With rev-vdW-DF2, we obtain for a bilayer of GaSe-type Ga2SSe (S-Ga-Ga-Se from the bottom) on H-MoTe2 sliding from AbA BaaB to AbA CbbC stacking (sites lettered from the bottom, anions in capitals, strained to a common lattice) (remark: not checked against measurements) a lattice constant of 3.603 Å, a change in the electrostatic potential step (vacuum above minus below) of -1.6 mV and a switchable 2D polarization (half the magnitude of the change in the vertical dipole per area) of 0.007 pC/m.

With r2SCAN+rVV10, we obtain for a 4-layer stack of MoSi2N4 in AbBcBbA CaAbAaC AbBcBbA BcCaCcB stacking (sites lettered from the bottom, anions in capitals) a lattice constant (fixed at the lone layer's) of 2.891 Å.

Calculations on an antiparallel bilayer of GaSe-type InS on SnSe2 sliding from AbC AccA to AbC BaaB stacking (sites labeled bottom to top, uppercase for anions and lowercase for cations, strained to the same lattice parameter) with rev-vdW-DF2 (remark: not checked against measurements) yield a lattice constant of 3.859 Å, a change in the electrostatic potential step (vacuum above minus below) of -52.5 mV and a switchable 2D polarization (half the magnitude of the change in the vertical dipole per area) of 0.233 pC/m.

Calculations on a parallel bilayer of CdI2-type ZnBr2 on PtSe2 sliding from AbC AbC to AbC BcA stacking (sites lettered from the bottom, anions in capitals, strained to a common lattice) with rev-vdW-DF2 (remark: not checked against measurements) yield a lattice constant of 3.725 Å, a change in the electrostatic potential step (vacuum above minus below) of -65.9 mV and a switchable 2D polarization (half the magnitude of the change in the vertical dipole per area) of 0.292 pC/m.

Calculations on a bilayer of MoSiGeN4 (N-Si-N-Mo-N-Ge-N from the bottom) on MoSi2N4 sliding from AbBcBbA BcCaCcB to AbBcBbA CaAbAaC stacking (sites lettered from the bottom, anions in capitals, strained to a common lattice) with r2SCAN+rVV10 (remark: not checked against measurements) yield a lattice constant of 2.915 Å, a biaxial strain of the MoSi2N4 layer of 0.85 %, a biaxial strain of the MoSiGeN4 (N-Si-N-Mo-N-Ge-N from the bottom) layer of -0.91 %, a magnitude of the electrostatic potential step across a lone MoSiGeN4 layer on this lattice of 0.579 V, a change in the electrostatic potential step (vacuum above minus below) of -286.5 mV and a switchable 2D polarization (half the magnitude of the change in the vertical dipole per area) of 1.268 pC/m.

Calculations on a bilayer of SnSSe (Se-Sn-S from the bottom) on ZrSe2 sliding from AbC AbC to AbC BcA stacking (sites lettered from the bottom, anions in capitals, strained to a common lattice) with rev-vdW-DF2 (remark: not checked against measurements) yield a lattice constant of 3.763 Å, a change in the electrostatic potential step (vacuum above minus below) of -82.2 mV and a switchable 2D polarization (half the magnitude of the change in the vertical dipole per area) of 0.364 pC/m.

With rev-vdW-DF2, we obtain for a bilayer of GaSe-type GaInTe2 (Te-Ga-In-Te from the bottom) on GaSe-type GaInTe2 (Te-In-Ga-Te from the bottom) sliding from AbbA BaaB to AbbA CbbC stacking (sites labeled bottom to top, uppercase for anions and lowercase for cations) (remark: not checked against measurements) a lattice constant (fixed at the lone layer's) of 4.205 Å.

With rev-vdW-DF2, we obtain for a bilayer of MoSiGeN4 (N-Si-N-Mo-N-Ge-N from the bottom) sliding from AbBcBbA BcCaCcB to AbBcBbA CaAbAaC stacking (sites labeled bottom to top, uppercase for anions and lowercase for cations) (remark: not checked against measurements) a lattice constant (fixed at the lone layer's) of 2.955 Å, a change in the electrostatic potential step (vacuum above minus below) of -243.2 mV, a switchable 2D polarization (half the magnitude of the change in the vertical dipole per area) of 1.077 pC/m and a peak interlayer shear stress (out of AbBcBbA CaAbAaC stacking) of 574 MPa.